Calculated properties

Formula & Case & Method & Remark & Adsorption energy E_ads (negative = exothermic) [eV] \\
\hline
acetone adsorbed on α-cristobalite SiO2(101) with 2.4 OSiMe3 and 2.4 OH per nm² & intact molecule, surface coverage 0.61 nm^-2 & RPBE-D3//r2SCAN+rVV10 & not checked against measurements; distant slab atoms move, so it may depend on the cell's size; one of several forms of this termination; at best metastable, as a reacted form is lower in r2SCAN+rVV10 & -0.53 \\